1. ordered SnS0.25Te0.75 (space group R-3m): N12 (remark: without LO-TO splitting) highest optical phonon frequency at Γ 178 1/cm
2. ZnHg3Te4 (space group R3m): SevenNet-0 (machine-learned potential) (remark: without LO-TO splitting) highest optical phonon frequency at Γ 152 1/cm
3. ordered Mg0.5Zn0.5O (space group Pmc21): DFT (PBEsol) (remark: without LO-TO splitting) highest optical phonon frequency at Γ 544 1/cm
4. Pb6CdSe7 (space group I4/mmm): DFT (PBEsol) (remark: without LO-TO splitting) highest optical phonon frequency at Γ 174 1/cm
5. Zr3ScV4Ge4 (space group I4mm): DFT (PBEsol) (remark: without LO-TO splitting) highest optical phonon frequency at Γ 304 1/cm
6. Ba2InPO6 (space group Fm-3m), on the lattice of Ba2InSbO6: r2SCAN meta-GGA (remark: without LO-TO splitting) highest optical phonon frequency at Γ 589 1/cm
7. beta-MoGe2: DFT (PBEsol) (remark: without LO-TO splitting) highest optical phonon frequency at Γ 264 1/cm
8. cubic CsCdCl3, +4.5% biaxial strain in the (001) plane, other dimensions held: r2SCAN meta-GGA (remark: without LO-TO splitting) highest optical phonon frequency at Γ 220 1/cm